PBEsol gives hexagonal Sc2Al (space group P63/mmc) an enthalpy of formation of -0.4 eV per atom. MS2 predicts that B1 cadmium(II) telluride (remark: doubtful: it includes the strain energy of another functional's geometry) has an E − EWZ of 128.5 meV/atom.